Calculated properties

GFN1-xTB (tight binding) predicts that 3R-NbS2 [R3m] (+0.75% shear strain between [11-20] and [1-100]) has a lowest optical phonon at the zone centre (negative if imaginary) of 154.4 cm⁻¹.
r²SCAN predicts that MoNbCu3Al3 [P4mm] has a phonon-limited resistivity at 300 K of 72.5 μΩ cm.